{"compound": "KAu(SO4)2", "space_group": "#2", "method": "r2SCAN", "splitting of the top two valence bands [eV]": 0.24}
{"compound": "Na2PtIr2S6", "space_group": "#12", "method": "r2SCAN", "splitting of the top two valence bands [eV]": 0.15}
{"compound": "Sr3TaAs3O", "space_group": "#62", "method": "r2SCAN+rVV10", "splitting of the top two valence bands [eV]": 0.00}
{"compound": "RbTlThBr6", "space_group": "#163", "method": "r2SCAN+rVV10", "splitting of the top two valence bands [eV]": 0.29}
{"compound": "Zn2As2O7", "space_group": "#15", "method": "r2SCAN", "splitting of the top two valence bands [eV]": 0.00}
{"compound": "Cs3Sr2PbBr9", "space_group": "P-3m1", "method": "r2SCAN+rVV10", "splitting of the top two valence bands [eV]": 0.35}
{"compound": "YCu3Te3", "space_group": "#58", "method": "r2SCAN", "splitting of the top two valence bands [eV]": 0.00}
{"compound": "ScGaS3", "space_group": "#62", "method": "r2SCAN", "splitting of the top two valence bands [eV]": 0.00}
{"compound": "FrScO2", "space_group": "#33", "method": "r2SCAN", "splitting of the top two valence bands [eV]": 0.00}
{"compound": "In2BP3O12", "space_group": "#176", "method": "r2SCAN", "splitting of the top two valence bands [eV]": 0.00}
{"compound": "Na2PmHoS4", "space_group": "#10", "method": "r2SCAN", "splitting of the top two valence bands [eV]": 0.00}
{"compound": "TlBaSeBr", "space_group": "R-3m", "method": "r2SCAN+rVV10", "splitting of the top two valence bands [eV]": 0.01}
{"compound": "CsAgH2", "space_group": "I-42d", "method": "r2SCAN", "splitting of the top two valence bands [eV]": 0.00}
{"compound": "BaPm2F8", "space_group": "#12", "method": "r2SCAN", "splitting of the top two valence bands [eV]": 0.08}
{"compound": "AlNbBr8", "space_group": "Cmcm", "method": "r2SCAN+rVV10", "splitting of the top two valence bands [eV]": 0.07}
{"compound": "YB5O9", "space_group": "P21/c", "method": "r2SCAN", "splitting of the top two valence bands [eV]": 0.00}
{"compound": "Ta2Se3S6", "space_group": "#2", "method": "r2SCAN+rVV10", "splitting of the top two valence bands [eV]": 0.24}
{"compound": "LaZnInSe3", "space_group": "#11", "method": "r2SCAN+rVV10", "splitting of the top two valence bands [eV]": 0.15}
{"compound": "C10H10O2S2", "space_group": "#15", "method": "r2SCAN+rVV10", "splitting of the top two valence bands [eV]": 0.00}
{"compound": "C10H9ClN2O4", "space_group": "#7", "method": "r2SCAN+rVV10", "splitting of the top two valence bands [eV]": 0.30}
{"compound": "Ca2Ta2O7", "space_group": "#4", "method": "r2SCAN", "splitting of the top two valence bands [eV]": 0.00}
{"compound": "C11H10Cl2N2O9", "space_group": "#18", "method": "r2SCAN+rVV10", "splitting of the top two valence bands [eV]": 0.00}
{"compound": "RbLiHgS2", "space_group": "#119", "method": "r2SCAN+rVV10", "splitting of the top two valence bands [eV]": 0.06}
{"compound": "Ta2O3(TeO3)2", "space_group": "P21/c", "method": "r2SCAN", "splitting of the top two valence bands [eV]": 0.00}
{"compound": "InGaF6", "space_group": "#163", "method": "r2SCAN", "splitting of the top two valence bands [eV]": 0.00}
{"compound": "2H-NaTaS2", "method": "r2SCAN", "splitting of the top two valence bands [eV]": 0.72}
{"compound": "ScCl3", "space_group": "#148", "method": "r2SCAN+rVV10", "splitting of the top two valence bands [eV]": 0.07}
{"compound": "C8H7BrO2", "space_group": "#4", "method": "r2SCAN+rVV10", "splitting of the top two valence bands [eV]": 0.00}
{"compound": "K10Be4O9", "space_group": "#2", "method": "r2SCAN", "splitting of the top two valence bands [eV]": 0.00}
{"compound": "spinel ZnSc2O4", "method": "r2SCAN", "splitting of the top two valence bands [eV]": 0.00}
{"compound": "Tl2Sc2SnSe6", "space_group": "#12", "method": "r2SCAN+rVV10", "splitting of the top two valence bands [eV]": 0.49}
{"compound": "TmMgInBr6", "space_group": "#163", "method": "r2SCAN+rVV10", "splitting of the top two valence bands [eV]": 0.58}